Calculated properties

Within r2SCAN, Sc₃Rh₂Au (No. 123) is found to have a ratio of absorption cross-section to particle volume for a small sphere suspended in water at wavelengths of 400 to 700 nm of 24 μm²/μm³ and a ratio of absorption cross-section to particle volume for a small sphere suspended in water at wavelengths of 700 to 1350 nm of 6.3 μm²/μm³.
Within r2SCAN, Ba₄Pt₂Ag₅ (No. 10) is found to have a ratio of absorption cross-section to particle volume for a small sphere suspended in water at wavelengths of 400 to 700 nm of 22 μm²/μm³ and a ratio of absorption cross-section to particle volume for a small sphere suspended in water at wavelengths of 700 to 1350 nm of 8.2 μm²/μm³.
Ca₂Pd₃PtGa₄ (No. 115) was studied in r2SCAN, where its ratio of absorption cross-section to particle volume for a small sphere suspended in water at wavelengths of 400 to 700 nm equals 31 μm²/μm³ and its ratio of absorption cross-section to particle volume for a small sphere suspended in water at wavelengths of 700 to 1350 nm equals 3.8 μm²/μm³.
Ba₂MgAg₄Ga₃ (No. 115) was studied in r2SCAN, where its ratio of absorption cross-section to particle volume for a small sphere suspended in water at wavelengths of 400 to 700 nm equals 29 μm²/μm³ and its ratio of absorption cross-section to particle volume for a small sphere suspended in water at wavelengths of 700 to 1350 nm equals 5.1 μm²/μm³.
Within r2SCAN, Th3Ni2B2C3 (I4/mmm) is found to have a ratio of absorption cross-section to particle volume for a small sphere suspended in water at wavelengths of 400 to 700 nm of 16 μm²/μm³ and a ratio of absorption cross-section to particle volume for a small sphere suspended in water at wavelengths of 700 to 1350 nm of 9.2 μm²/μm³.
LuNiSn4 (Cmmm) was studied in r2SCAN, where its ratio of absorption cross-section to particle volume for a small sphere suspended in water at wavelengths of 400 to 700 nm equals 13 μm²/μm³ and its ratio of absorption cross-section to particle volume for a small sphere suspended in water at wavelengths of 700 to 1350 nm equals 3.6 μm²/μm³.
Within r2SCAN, Li₂Rh (No. 191) is found to have a ratio of absorption cross-section to particle volume for a small sphere suspended in water at wavelengths of 400 to 700 nm of 11 μm²/μm³ and a ratio of absorption cross-section to particle volume for a small sphere suspended in water at wavelengths of 700 to 1350 nm of 2.1 μm²/μm³.
Within r2SCAN, EuNi₄B (No. 191) is found to have a ratio of absorption cross-section to particle volume for a small sphere suspended in water at wavelengths of 400 to 700 nm of 16 μm²/μm³ and a ratio of absorption cross-section to particle volume for a small sphere suspended in water at wavelengths of 700 to 1350 nm of 5.0 μm²/μm³.
CaNiO₃ (No. 167) was studied in r²SCAN+U, where its ratio of absorption cross-section to particle volume for a small sphere suspended in water at wavelengths of 400 to 700 nm equals 29 μm²/μm³ and its ratio of absorption cross-section to particle volume for a small sphere suspended in water at wavelengths of 700 to 1350 nm equals 10 μm²/μm³.
La₂CoAuN (No. 123) was studied in r2SCAN, where its ratio of absorption cross-section to particle volume for a small sphere suspended in water at wavelengths of 400 to 700 nm equals 26 μm²/μm³ and its ratio of absorption cross-section to particle volume for a small sphere suspended in water at wavelengths of 700 to 1350 nm equals 6.7 μm²/μm³.
CuNi₃Se₆ (No. 146) was studied in r2SCAN, where its ratio of absorption cross-section to particle volume for a small sphere suspended in water at wavelengths of 400 to 700 nm equals 20 μm²/μm³ and its ratio of absorption cross-section to particle volume for a small sphere suspended in water at wavelengths of 700 to 1350 nm equals 4.8 μm²/μm³.
Within r2SCAN, HfGe (No. 225) is found to have a ratio of absorption cross-section to particle volume for a small sphere suspended in water at wavelengths of 400 to 700 nm of 13 μm²/μm³ and a ratio of absorption cross-section to particle volume for a small sphere suspended in water at wavelengths of 700 to 1350 nm of 5.4 μm²/μm³.